Calculated properties

* tetragonal NdIrSi$_{3}$ in I4mm, #107, at the lattice parameters of NdCoSi$_{3}$: SevenNet-0 (machine-learned potential) (remark: without LO-TO splitting) highest phonon wavenumber at q = 0 (without LO–TO splitting) 401 cm-1
* tetragonal Cs$_{2}$AuCl in P4/mmm, #123: DFT (PBEsol) (remark: without LO-TO splitting) highest phonon wavenumber at q = 0 (without LO–TO splitting) 112 cm-1